- Ga4Te3Se (P3m1), +1.5% shear strain between [0001] and [11-20]: MACE-MPA-0+D3(BJ) (machine-learned potential) minimum optical phonon frequency ω_min at the Γ point (imaginary modes negative) 21.66 1/cm
- HfZr2TiO8 (P-42m): r²SCAN+D3(BJ)-ATM ε∞ (isotropic average) 5.241, isotropically averaged refractive index n(λ → ∞) 2.289, birefringence (ne − no) -0.005
- Ni2BaP2 (I4/mmm), biaxial ε∥ = +1.2%, (001) plane: HSE06 hybrid DFT (remark: without LO-TO splitting) highest-frequency Γ mode without LO–TO splitting 333 1/cm
- Al3Rh (Pm-3n): DFT-LDA N(E) within ~0.2 eV of EF 0.174 states/eV per atom
- MoNbSeTe3 (P3m1), +3% biaxial strain in (0001), no Poisson relaxation: rVV10 (remark: doubtful: two programs disagree under rVV10) net spin moment 0.11 μB/atom
- SnGeSe4 (Cmmm): HSEsol N(E) within ~0.2 eV of EF 0.128 states/eV per atom
- HgZnCuBSe4 (I-4): MS1 mh* (harmonic average over directions) 0.368 m_e
- CaLiSn (I4/mmm): r2SCAN meta-GGA mass per unit volume 3.523 g cm⁻³, average nearest-neighbour interatomic distance 2.928 Å, a-axis length 4.690 Å, c-axis length 14.20 Å, mean distance d_avg of the 9 nearest atoms from the Sn site 3.083 Å
- In2AlYN4 (P-42m): HSE06 hybrid DFT atomic volume 14.6 A^3/atom
- AlB4P5 (R3m): HSE06 hybrid DFT (remark: doubtful) calculated E_gap 0.36 eV
- As4SiS8 (F-43m), pressurized to 2 GPa: r²SCAN+D4 static dielectric constant ε0 24.8
- ZnCoRuTa (F-43m): r2SCAN meta-GGA N(E) within ~0.2 eV of EF 0.129 states/eV per atom
- Fe2BaSbAs (I4mm), lattice parameters set to BaMn2SbAs values: HSE06 hybrid DFT (remark: doubtful: it relaxed to a cell whose proportions differ from the given one's by over 8%) N(E) within ~0.2 eV of EF 0.296 states/eV per atom, DOS spin polarization near EF 13.16 %, largest local magnetic moment (spin contribution) 3.494 μ_B
- In2ZnSc (P4/mmm): r2SCAN meta-GGA in-plane ρλ product 15.53 10⁻¹⁶ Ω m², bulk resistivity × MFP, c direction 14.87 10⁻¹⁶ Ω m²
- AuAgY2Sr2Se2Te4 (Amm2): WC (remark: doubtful: it includes the strain energy of another functional's geometry) formation energy per atom -1.31 eV atom⁻¹
- MoNa2Br6 (R-3): rVV10 N(E) within ~0.2 eV of EF 0.604 states/eV per atom, DOS spin polarization near EF 100 %, largest local magnetic moment (spin contribution) 1.661 μ_B
- PtRhCaO6 (P312): SCAN+rVV10 formation energy per atom -1.37 eV atom⁻¹
- La4O4TeS (Cmmm), +1.6% biaxial strain in (100), no Poisson relaxation: DFT (PBEsol) minimum optical phonon frequency ω_min at the Γ point (imaginary modes negative) 25.11 1/cm, ε∞ (isotropic average) 6.341, isotropically averaged refractive index n(λ → ∞) 2.518
- VZr2C3 (P4/mmm): PET-OMat-S (machine-learned potential) Voigt–Reuss–Hill shear modulus 159.5 GPa, E_VRH 387.2 GPa, elastic tensor component C11 433.0 GPa, elastic tensor component C12 139.8 GPa, elastic tensor component C13 97.95 GPa, elastic tensor component C33 488.9 GPa
- Ir3Si (P4/mmm): HSE06 hybrid DFT N(E) within ~0.2 eV of EF 0.915 states/eV per atom, mean Fermi velocity ⟨vF⟩ 4.088 10⁵ m/s, Voigt–Reuss–Hill shear modulus 116.5 GPa, E_VRH 312.7 GPa, elastic tensor component C11 544.3 GPa, elastic tensor component C12 149.8 GPa
- RaIn2Br6 (R3): rev-vdW-DF2 calculated Eg (direct) 2.430 eV
- PtAgCu (P3m1): DFT-LDA formation energy per atom -0.04 eV atom⁻¹
- Au3Zr2Ag (P4/mmm): r2SCAN meta-GGA atomic volume 19.0 A^3/atom
- ReHf (Pm-3m): r2SCAN meta-GGA formation energy per atom -0.33 eV atom⁻¹